{"formula": "film of HoHg(110) on CsHgF3(110)", "xc": "r2SCAN+rVV10 with HSE06 band edges", "remark": "this method failed a lab check: a barrier's change between two metals on one substrate; 4f levels left out", "electron barrier [eV]": 0.14, "hole barrier [eV]": 2.19}
{"formula": "NbRu(111)/ThOTe(001) stack", "xc": "r2SCAN+rVV10", "shortest distance across [Å]": 2.59, "interface dipole [eV]": -0.36}
{"formula": "P63/mmc Ti3Al(0001) on P63/mmc CrSb(0001)", "xc": "r2SCAN+rVV10", "work of separation [J/m²]": 3.13, "shortest distance across [Å]": 2.40, "contact potential [eV]": 1.00}
{"formula": "MgLa on SiGe(001)", "xc": "r2SCAN meta-GGA", "interface energy [J/m²]": -1.42}
{"formula": "Pbcn Mo2C(010) on F-43m LiAlSi(110)", "xc": "r2SCAN+rVV10", "remark": "this method failed a lab check: work of separation", "work of separation [J/m²]": 3.24}
{"formula": "KAuO2(011) deposited on Ba4Ta2O9(10-12)", "xc": "r2SCAN+rVV10 with HSE06 band edges", "valence offset (film less substrate) [eV]": 0.12, "conduction offset (film less substrate) [eV]": -2.58}
{"formula": "bixbyite-type Pr2O3(100) deposited on La4Ti3O12(10-14)", "xc": "r2SCAN+rVV10 with HSE06 band edges", "remark": "4f levels left out", "valence offset (film less substrate) [eV]": 0.25, "conduction offset (film less substrate) [eV]": 0.80}
{"formula": "Tb(0001)/CuScS2(11-20) stack", "xc": "r2SCAN+rVV10", "shortest distance across [Å]": 2.64, "interface dipole [eV]": -0.63}
{"formula": "GaSb(001)/TiP interface", "xc": "r2SCAN with HSE06 band edges", "remark": "this method failed its lab check", "electron barrier [eV]": 0.42, "hole barrier [eV]": 0.12}
{"formula": "Ni3S2(01-12)/RbLaO2(10-14) stack", "xc": "r2SCAN+rVV10", "shortest distance across [Å]": 1.85, "interface dipole [eV]": 3.09}
{"formula": "Pt3Nb/a-SiO2 stack", "xc": "r2SCAN meta-GGA", "remark": "a learned potential made the glass", "effective work function [eV]": 4.728, "work function of the parted electrode [eV]": 4.839, "unrelaxed work of separation [J/m²]": 0.776}
{"formula": "Si2N2O(010)/hexagonal Co(10-11) stack", "xc": "r2SCAN+rVV10", "remark": "this method missed its lab check", "static permittivity of the film's bulk crystal along the normal": 6.12, "electronic permittivity of the film's bulk crystal along the normal": 3.27}
{"formula": "La2Zr2O7(110) deposited on CuInS2(110)", "xc": "r2SCAN+rVV10 with HSE06 band edges", "valence offset (film less substrate) [eV]": -2.32, "conduction offset (film less substrate) [eV]": 2.03}
{"formula": "a-Ga0.5Si0.5O1.07N0.46/4H-SiC", "xc": "r2SCAN with hybrid band edges", "remark": "a learned potential made the glass", "hole barrier [eV]": 1.409}
{"formula": "TiSi(110) (FeB structure)–Nb(110) interface", "xc": "r2SCAN+rVV10", "remark": "this method failed its lab check", "work of separation [J/m²]": 3.53, "work of adhesion (at most twice the metal's surface energy) [J/m²]": 3.53, "contact angle [degrees]": 65}
{"formula": "ZnO(000-1)/RhSb interface", "xc": "r2SCAN meta-GGA", "interface energy [J/m²]": 1.37}